{"compound": "F_N in a stack of (010)-oriented m-ZrO2 between (001)-oriented TiN electrodes with an O excess of 5.5 nm⁻²", "system": "topmost electrode plane facing the oxide at interface 1, 5 Ti ligands, Ns = 9.2×10¹³ cm⁻²", "method": "DFT-PBEsol", "remark": "one site in one model; only its sign was checked against measurements", "Δφbn (positive if EWF rises) [eV]": -0.04}
{"compound": "O vacancy in a sandwich of amorphous Al2O3 between TiN(001) electrodes", "system": "2.2 Å from the outermost atomic plane of the electrode at interface 1, coordinated by 3 Al and 1 Ti, 8.6×10¹³ cm⁻²", "method": "DFT-HSE06", "remark": "one site in one model; includes a wider rearrangement of the stack; only its sign was checked against measurements", "Δφbn (positive if EWF rises) [eV]": 0.06}
{"compound": "substitutional Si_Zr in a TiN(111)/o-Hf0.5Zr0.5O2/TiN(111) stack", "system": "2.1 Å off the electrode's outermost plane at interface 1, site: 6 O, 6.3×10¹³ per cm²", "method": "LAK", "remark": "one site in one model; the defect moves or rebonds away from this site; includes another atom's leaving its site; includes a wider rearrangement of the stack; the oxide holds a little charge at the Fermi level; only its sign was checked against measurements", "Δφbn (positive if EWF rises) [eV]": 0.08}
{"compound": "Al on W's site in a stack of amorphous HfO2 between W(110) electrodes with 6.2 more O per nm²", "system": "in the electrode's outer plane at interface 1, at a site bonded to 2 O + 6 W, 8.8×10¹³ per cm²", "method": "DFT-PBEsol", "remark": "one site in one model; includes a wider rearrangement of the stack; only its sign was checked against measurements", "Δφbn (positive if EWF rises) [eV]": 0.01}
{"compound": "O interstitial in an electrode/dielectric/electrode stack of (010)-oriented monoclinic HfO2 between Mo(110)", "system": "1.5 Å from the outermost atomic plane of the electrode at interface 1, 9.4×10¹³ cm⁻²", "method": "DFT-r2SCAN", "remark": "one site in one model; only its sign was checked against measurements", "Δφbn (positive if EWF rises) [eV]": 0.05}
{"compound": "N vacancy in a sandwich of monoclinic HfO2(001) between TiN(111) electrodes", "system": "6-fold Ti-coordinated site in the electrode, 1.1 Å from interface 1, 6.3×10¹³ cm⁻²", "method": "DFT-PBEsol", "remark": "one site in one model; the oxide holds a little charge at the Fermi level; only its sign was checked against measurements", "Δφbn (positive if EWF rises) [eV]": 0.02}
{"compound": "an O vacancy in a stack of orthorhombic Hf0.5Zr0.5O2 between W(001) electrodes with 6.0 more O per nm²", "system": "2.1 Å from the electrode's outer plane at interface 1, at a site bonded to 1 W + 2 Zr, 7.5×10¹³ per cm²", "method": "DFT-PBEsol", "remark": "one site in one model; only its sign was checked against measurements", "Δφbn (positive if EWF rises) [eV]": -0.14}
{"compound": "C_i defect in an MIM stack, Mo(110)/a-Al2O3/Mo(110)", "system": "1.3 Å from the outermost atomic plane of the electrode at interface 1, 8.9×10¹³ cm⁻²", "method": "DFT-PBEsol", "remark": "one site in one model; includes a wider rearrangement of the stack; another form of the defect shifts it differently; only its sign was checked against measurements", "Δφbn (positive if EWF rises) [eV]": -0.22}
{"compound": "Al_Hf in an amorphous-HfO2 stack with TaN(001) electrodes on both sides", "system": "2.4 Å from the outermost atomic plane of the electrode at interface 1, coordinated by 1 N and 6 O, 8.0×10¹³ cm⁻²", "method": "DFT-r2SCAN", "remark": "one site in one model; includes another atom's leaving its site; includes a wider rearrangement of the stack; only its sign was checked against measurements", "Δφbn (positive if EWF rises) [eV]": -0.07}
{"compound": "an O vacancy in a stack of amorphous HfO2 between Pt(111) electrodes", "system": "2.1 Å from the electrode's outer plane at interface 1, at a site bonded to 2 Hf + 1 Pt, 9.9×10¹³ per cm²", "method": "LAK", "remark": "one site in one model; includes a wider rearrangement of the stack; run without spin; only its sign was checked against measurements", "Δφbn (positive if EWF rises) [eV]": -0.29}
{"compound": "oxygen vacancy in TiN(001)/a-SiO2/TiN(001) stack with oxygen content raised by 1.7 atoms per nm²", "system": "2-fold Si-coordinated site in a-SiO2, 3.9 Å from the electrode's outermost plane at interface 1, 8.6×10¹³ cm⁻²", "method": "LAK", "remark": "one site in one model; only its sign was checked against measurements", "Δφbn (positive if EWF rises) [eV]": -0.04}
{"compound": "N on O's site in a stack of amorphous SiO2 between Mo(110) electrodes with 1.8 more O per nm²", "system": "1.5 Å from the electrode's outer plane at interface 1, at a site bonded to 2 Mo + 1 Si, 8.9×10¹³ per cm²", "method": "DFT-r2SCAN", "remark": "one site in one model; includes a wider rearrangement of the stack; only its sign was checked against measurements", "Δφbn (positive if EWF rises) [eV]": -0.02}
{"compound": "an O vacancy in a stack of amorphous SiO2 between TaN(001) electrodes with 4.0 more O per nm²", "system": "2.2 Å from the electrode's outer plane at interface 1, at a site bonded to 1 Si + 1 Ta, 8.0×10¹³ per cm²", "method": "DFT-r2SCAN", "remark": "one site in one model; only its sign was checked against measurements", "Δφbn (positive if EWF rises) [eV]": 0.25}
{"compound": "interstitial H in an amorphous Al2O3 stack with W(110) electrodes on both sides and 6.2 extra O per nm²", "system": "depth in electrode 3.8 Å (from interface 1), sheet density 8.8×10¹³ cm⁻²", "method": "DFT-PBEsol", "remark": "one site in one model; only its sign was checked against measurements", "Δφbn (positive if EWF rises) [eV]": 0.02}
{"compound": "a C vacancy in a stack of monoclinic HfO2(001) between TaC(001) electrodes", "system": "4.4 Å inside the electrode from interface 1, at a site bonded to 6 Ta, 7.5×10¹³ per cm²", "method": "LAK", "remark": "one site in one model; only its sign was checked against measurements", "Δφbn (positive if EWF rises) [eV]": -0.01}
{"compound": "H_O in an amorphous-HfO2 stack with Ti3AlC(001) electrodes on both sides", "system": "1.8 Å from the outermost atomic plane of the electrode at interface 1, coordinated by 1 Al and 2 Hf, 7.2×10¹³ cm⁻²", "method": "DFT-r2SCAN", "remark": "one site in one model; the oxide holds a little charge at the Fermi level; only its sign was checked against measurements", "Δφbn (positive if EWF rises) [eV]": -0.04}
{"compound": "C_i defect in an MIM stack, Ru(0001)/a-HfO2/Ru(0001)", "system": "1.0 Å from the outermost atomic plane of the electrode at interface 1, 10.5×10¹³ cm⁻²", "method": "DFT-r2SCAN", "remark": "one site in one model; only its sign was checked against measurements", "Δφbn (positive if EWF rises) [eV]": 0.10}